Task: estimate the hybrid DFT (HSE06) result for Li on In's site in ZnInGaO4 (R3m) (remark: this charge state isn't settled).
Answer: nearest-neighbor Li-O distance (charge state -2) 2.21 Å and lithium displacement from the lattice site in the -2 charge state 0.06 Å

Task: estimate the hybrid DFT (HSE06) result for P on Si's site in alpha-quartz SiO2 (P3221) (charge 0, spin 1/2, about C2 symmetry, nucleus: Si with 4 O at 1.60 to 1.63 Å, 3.06 Å from the atom with the most spin, mean of 2 alike) (remark: this charge is never the stable one; the isotropic part lacks core polarization).
Answer: ²⁹Si isotropic hyperfine coupling constant 0.50 MHz and ²⁹Si anisotropic hyperfine parameter b (with A∥ = a + 2b) 0.26 MHz

Task: estimate the PBE0-D3(BJ)//ωB97X-D3(BJ) result for gaseous TaHCl⁻ (triplet, anion of: chlorohydridotantalum) (remark: the singlet is spin-contaminated, so the true gap is probably about twice this; a ground state's spin is unsure).
Answer: ΔE(triplet → singlet) excluding zero-point energy 0.23 eV

Q: What does HSE06-D3//r²SCAN+rVV10 give for HfCp2Cl2 adsorbed on β-Si3N4(0001) with 6.0 NH2 and 6.0 NH per nm² (adsorbed without dissociation, 0.67/nm²) (remark: not checked against measurements)?
A: The binding energy to the surface (negative if bound) is -0.88 eV.

Task: estimate the r²SCAN + SOC result for SrMg (Pm-3m) (r2SCAN structure).
Answer: vF (Fermi-surface average) 6.47 ×10⁵ m/s

Q: What does harmonic transition-state theory on rev-vdW-DF2 give for cyclo[CH(CH2CH3)CH2CH2CH2CH2]* → cyclo[C(CH2CH3)CH2CH2CH2CH2]* + H* on Co(0001) (remark: this method missed its lab check on barriers)?
A: The log10 kf(200 °C) in s⁻¹ is 1.8, the log10 kf(300 °C) in s⁻¹ is 3.6, the log10 kf(400 °C) in s⁻¹ is 4.8, the log10(k_rev/s⁻¹) at 300 °C, per site at unit coverages is 8.5 and the log10 γ at 300 °C, γ = reaction probability per gas-surface collision is -6.9.

Q: What does r²SCAN+rVV10 give for the K adatom defect in free-standing monolayer InSe?
A: The equilibrium charge state at midgap is 1 e.

Q: What does r²SCAN+rVV10 give for the reaction NH3(g) → NH2* + H* (dissociative adsorption; NH2 goes to the Si atom and H to the C atom) at an atom of a step's edge and a top atom bonded to it (bare C and bare Si) on otherwise H-covered 4H-SiC(0001) with bilayer steps (2.62 nm² cell) (remark: not checked against measurements)?
A: The adsorption energy before reaction (negative if bound) is -1.87 eV and the reaction energy ΔE, separated reactants → product is -3.56 eV.

Task: estimate the harmonic transition-state theory on r²SCAN+rVV10//rev-vdW-DF2 result for NH3* + F* -> NH2* + HF* on Al/Rh-terminated RhAl (110) (remark: the same calculation in rev-vdW-DF2 missed its lab check on barriers; a lower minimum lies just before the saddle).
Answer: log10 of the forward rate constant in s⁻¹ at 200 °C, per site at unit coverages 0.4, log10 of the forward rate constant in s⁻¹ at 300 °C, per site at unit coverages 2.3 and log10 of the forward rate constant in s⁻¹ at 400 °C, per site at unit coverages 3.6

Task: estimate the PBE0-D3(BJ)//ωB97X-D3(BJ) result for the gas-phase dissociative electron attachment e⁻ + MoOClBr → MoClBr⁻ + O (remark: not checked against measurements).
Answer: thermodynamic energy threshold E_thr at 0 K 3.94 eV

Task: estimate the DFT-PBEsol result for a vacant Al site on the (001) surface of tetragonal D0_22 Al3Nb with Al termination (bulk-truncated surface, most stable termination) (remark: the same calculation in r2SCAN missed its lab check on pure metals' adatoms; this ideal face wouldn't be stable in equilibrium).
Answer: barrier height for migration 0.39 eV

Q: What does DFT (r2SCAN) give for amorphous indium zinc oxide (In:Zn = 1:1 in atomic ratio) with interstitial hydrogen (162-atom model no. 1) (remark: a learned potential made the glass; not checked against measurements)?
A: The E_mean over all O sites − E_min (lowest found), charge state +1 is 0.61 eV and the root-mean-square deviation of the site energy from its mean over all O sites, q = +1 is 0.32 eV.

Task: estimate the r²SCAN ΔSCF on r²SCAN+rVV10 geometries result for a Cl atom (in Cl3Zr; bonded to Zr, and to Hf of the surface; one of 2 alike) of reacted ZrCl4 (split into Cl3Zr (on Hf and O) and Cl (on Hf)) on monoclinic HfO2(-111) hydroxylated to 2.3 bridged and 2.3 terminal OH groups/nm² (surface coverage 0.76 nm⁻²) (remark: its lab check passed, but had no case like this; other products may be lower).
Answer: Cl 2p3/2 core ionization energy (relative to the vacuum level of the surface with no adsorbate, calibrated using one experimental peak) 203.77 eV

Task: estimate the DFT-PBEsol result for Al diffusion along the coincidence interface of Cu(111) with Ta-terminated WC-type TaN(0001) (4:3 surface unit cells, twist angle 30°, in-plane strain in TaN of -0.6% and -0.6%) (remark: the same calculation in r2SCAN missed its lab check; an idealized interface).
Answer: Em of the Al–vacancy complex on Cu sites, ∥ [-101] 0.57 eV and Em of the Al–vacancy complex on Cu sites, ∥ [1-21] 0.57 eV

Task: estimate the one-shot HSE06 on r²SCAN+rVV10 orbitals and geometries result for a slab model of the monoclinic ZrO2 (111) surface (P21/c, free-standing, 8 cation layers) (lattice relaxed parallel to the surface, original as-cut areas, both faces bare) (remark: this method missed its lab check; the k-mesh can miss a band edge).
Answer: mean bulk-based ionization potential (IP) of the top and bottom surfaces 7.95 eV

Task: estimate the DFT-PBEsol result for hexagonal rhenium diboride (remark: not checked against measurements).
Answer: electron-phonon coupling constant λ 0.218, transport electron-phonon coupling constant λtr along a 0.266, λtr along the c axis 0.243 and ω_log 35.0 meV

Task: estimate the PBE0-D3(BJ)//ωB97X-D3(BJ) result for the gas-phase dissociative ionization e⁻ + SnMe(OMe)2 → Sn(OMe)2 + CH3⁺ + 2 e⁻ (remark: not checked against measurements).
Answer: thermodynamic energy threshold E_thr at 0 K 10.81 eV

Q: What does ωB97M-V/SMD//B3LYP-D4 with 12 explicit outer waters give for aqueous dissociation ([In(C2HO4)(H2O)6]^2+ = [In(C2O4)(H2O)4]^+ + 2 H2O + H^+) (ligand, in any protonation state: oxalate) (remark: this method missed its lab check; the method's mean absolute error on like measurements is 1.6 log units)?
A: The acidity constant pK_a at 25 °C is -5.5 and the standard molar Gibbs energy of reaction at 25 °C is -31.5 kJ/mol.

Q: What does CCSD(T) with measured sublimation enthalpies give for the reaction RhCp(CO)2(g) + 5 HCOOH(g) → Rh(s) + 12 CO(g) + 15/2 H2(g)?
A: The enthalpy of reaction at 298 K is 7.24 eV.

Q: What does r²SCAN ΔSCF on r²SCAN+rVV10 geometries give for a Cl atom (bonded to 2 Ru of the surface) of reacted MoO2Cl2 (split into ClMoO2 (on O and Ru) and Cl (on Ru)) on O-precovered Ru(0001) (0.25 ML, hcp sites, 2×2) (surface coverage 0.99 nm⁻²) (remark: its lab check passed, but had no case like this; other products may be lower)?
A: The Cl 2p3/2 core-electron binding energy (CEBE) from EF on a scale anchored to one measured line is 198.25 eV.

Q: What does harmonic transition-state theory on optB88-vdW//rev-vdW-DF2 give for the reaction CCH2CH2CCCH2CHC* → CCH2CH2CCCHCHC* + H* on Ir(111) (remark: the same calculation in rev-vdW-DF2 missed its lab check on barriers)?
A: The log10 kf(200 °C) in s⁻¹ is 3.3, the log10 kf(300 °C) in s⁻¹ is 5.1, the log10 kf(400 °C) in s⁻¹ is 6.4 and the log10(k_rev/s⁻¹) at 300 °C, per site at unit coverages is 3.6.

Task: estimate the PBEsol + transition-state theory with r²SCAN vibrations result for an adsorbed Si atom on C49 TiSi2(010) with Si termination (bulk-truncated surface, most stable termination) (remark: the same calculation in r2SCAN missed its lab check on pure metals' adatoms; this ideal face wouldn't be stable in equilibrium).
Answer: log10 of the defect diffusivity along [100] in cm²/s at 300 °C -10.5

Task: estimate the PBE0-D3(BJ)//ωB97X-D3(BJ) result for the gas-phase abstraction Ru(EtCp)2 + H → Ru(cyclo[C(CHCH3)CHCHCHCH])(EtCp) + H2 (remark: the same calculation in ωB97M-V missed its lab check on activation energies).
Answer: doublet TS enthalpy relative to isolated reactants (T = 298 K) 8.6 kJ/mol

Q: What does G0W0 from r²SCAN + r²SCAN relaxation energies give for indium substituting for aluminum (In_{Al}) in monoclinic ordered Sc0.125Al0.875N (No. 8) (chemically ordered alloy, 2a site, 4 N neighbors, mean bond length 1.91 Å) (remark: a charge may not be stable; the host's gap may be too narrow; not converged with the cell's size; not checked against measurements)?
A: The trap level Et − Ev (1-/0) is 5.51 eV and the trap level Et − Ev (2-/1-) is 5.48 eV.